Crystal, Space group, Functional, Result
ScCoSn2, Cmcm, DFT (r2SCAN), quadrupole coupling size (Co) 40.1 MHz; highest NQR line (Co) 7.71 MHz; field gradient Vzz (Sn) 14.3 ×10²¹ V/m²; field gradient's asymmetry (Sn) 0.41
Zr3NiCuAuAl3, P-6, DFT (r2SCAN), quadrupole coupling size (Ni) 9.93 MHz; highest NQR line (Ni) 4.97 MHz; field gradient Vzz (Cu) -3.97 ×10²¹ V/m²; field gradient's asymmetry (Cu) 0.00; quadrupole coupling size (Cu) 21.1 MHz; highest NQR line (Cu) 10.6 MHz